DFT results

Au2Ge2Sr (#129), (110) face, 8.9-Å-thick slab by r2SCAN+SOC -> WF 3.94 eV
ordered Cd0.75Hg0.25Te (#156), neutral missing Cd atom (site 3 of 3), periodic cell with 32 atoms by r2SCAN+D3(BJ) (remark: doubtful: the moment doesn't fit the electron count, so bands are partly filled on this k-mesh) -> net spin magnetic moment per cell 0.556 μB, maximum site-projected spin moment 0.088 μB
AgMo5NbPt (#25) by PBEsol -> density of states within about 0.4 eV of the Fermi energy 0.988 states/eV per atom
TiMnRhSn (F-43m), neutral Ti vacancy, 32-atom cell by PBEsol+DMFT -> maximum dynamically screened moment of a d shell in the paramagnetic state 2.057 μB, maximum instantaneous local moment of a d shell 2.659 μB
YRhPtSi2 (P4/nmm) by r2SCAN+SOC -> density of states within about 0.4 eV of the Fermi energy 0.326 states/eV per atom
Ba3PoSe2 (#164) by PET-MAD-S 1.6+D3(BJ) (machine-learned potential) -> lowest ω_opt(Γ) (< 0 if imaginary) 54.68 cm⁻¹
Cd6LaY (#123) by HSE12 -> elastic constant C33 80.36 GPa, elastic constant C44 37.49 GPa, Hill-averaged Poisson ratio 0.291, aggregate compressional wave velocity V_P 3.521 km/s, v_t (polycrystal) 1.911 km/s, Debye characteristic temperature from elastic data 219.7 K
Cl2CrH4O2 (#12) by r2SCAN (remark: not the ground state) -> maximum site-projected spin moment 3.303 μB
C3Hf3N2Zr2 (#1), neutral missing Hf atom (site 3 of 3), periodic cell with 30 atoms by HSE06 -> density of states within about 0.4 eV of the Fermi energy 0.105 states/eV per atom
Ba2O9SrTi3 (#35), neutral missing O atom (site 2 of 4), periodic cell with 30 atoms by r2SCAN -> mean radial shift ⟨Δr⟩ of the defect's first neighbours (negative if inward) 0.149 Å, maximum change in position of a host atom 0.168 Å
B2GaIr5Mg2 (#127), Ga-site Al, 1-in-4 replacement by r2SCAN+rVV10 -> substitution energy E_sub -0.76 eV
AlCTi2 MAX phase (#194), Al-site Au, 1-in-8 replacement by HSE06 -> density of states within about 0.4 eV of the Fermi energy 0.321 states/eV per atom
ordered In0.75Ga0.25Te0.5Se0.5 (#6) by rev-vdW-DF2 -> ΔH_f -0.38 eV per atom
Ba3ScRu2O9 (P-3m1) by r2SCAN -> density of states within about 0.4 eV of the Fermi energy 0.466 states/eV per atom, maximum site-projected spin moment 1.300 μB
IrNi2Ru4 (#156), Ru-site Pt (site 5 of 8), with 4.17% platinum by r2SCAN -> lattice parameter a 2.684 Å, cell length c 29.02 Å, average bond length at the dopant site (12 nearest neighbors) 2.684 Å, volumetric strain based on volume per atom 0.329 %
MgCo6GaC2 (Fm-3m), neutral Ga vacancy, 40-atom cell, from the pure elements by PBEsol -> E_form 3.19 eV
CNb2Sb (#166), neutral missing Sb atom, periodic cell with 28 atoms by r2SCAN -> mean radial shift ⟨Δr⟩ of the defect's first neighbours (negative if inward) -0.029 Å, maximum change in position of a host atom 0.052 Å
Nb2VNi (Ama2) by r2SCAN -> density of states within about 0.4 eV of the Fermi energy 1.189 states/eV per atom, Voigt–Reuss–Hill shear modulus 85.11 GPa, E_VRH 223.0 GPa, alloy formation enthalpy from the Pm-3n parent compounds V3Ni and Nb3Ni 42.67 meV atom⁻¹, Hill-averaged Poisson ratio 0.310, aggregate compressional wave velocity V_P 6.156 km/s
Fe2Ni5Pd2 (#12) by PET-OMat-S (machine-learned potential) -> bulk elastic modulus 175 GPa
Pb3S2Te (C2/c), (010) surface, 13.0 Å film by HISS -> calculated min. direct gap 1.629 eV
Cd3S4Se3Zn4 (#160), neutral missing Cd atom (site 3 of 3), 42-atom host supercell, chemical potentials taken from the elemental phases by r2SCAN -> E_form 3.98 eV
CoGeTi (#62), (100) face, 12.3-Å-thick slab by BEEF-vdW (remark: doubtful: it includes the strain energy of another functional's geometry) -> E_surf 2.19 J/m^2
Br5CdClRbSb (#1) by r2SCAN -> average volume per atom 37.0 Å³ per atom
AlN6Sc4Y (#25), neutral missing Y atom, periodic cell with 48 atoms by HSE06 (remark: doubtful: the moment doesn't fit the electron count, so bands are partly filled on this k-mesh) -> calculated largest spacing between adjacent energy levels near the Fermi level 0.480 eV, calculated HOMO-LUMO gap 0.000 eV, net spin magnetic moment per cell 1.75 μB, maximum site-projected spin moment 0.397 μB
ZrNb4Mn5 (P4/mmm), (110) surface, 6.5 Å film by PBEsol -> density of states within about 0.2 eV of the Fermi energy 1.021 states/eV per atom, spin polarisation near the Fermi level -44.90 %, maximum site-projected spin moment 1.878 μB
GaSn3Zr5 (#193), Zr-site Hf (8-fold site), 1-in-20 replacement by HSEsol -> density of states within about 0.4 eV of the Fermi energy 0.487 states/eV per atom
UGeTe (I4/mmm), (100) surface, 6.1 Å film by PBEsol -> mean NN distance 2.878 Å, film thickness measured between the outermost atomic centers 4.489 Å, shortest interatomic contact 2.543 Å
BeZnTeS (Cm) by BEEF-vdW -> average volume per atom 21.7 Å³ per atom
S3Sc2 (#70), Sc-site Mo (site 1 of 2), 1-in-16 replacement by SevenNet-l3i5 (machine-learned potential) -> substitution energy E_sub 3.72 eV
ordered Cd0.4Hg0.2Zn0.4S (#8) by HISS -> calculated largest spacing between adjacent energy levels near the Fermi level 2.418 eV, calculated HOMO-LUMO gap 2.418 eV
Pt8W (#139) by PBEsol -> lowest ω_opt(Γ) (< 0 if imaginary) 85.71 cm⁻¹
rhombohedral Al4C3, Al-site Mn (site 2 of 2), 1-in-16 replacement by PET-OMat-S (machine-learned potential) -> substitution energy E_sub 1.58 eV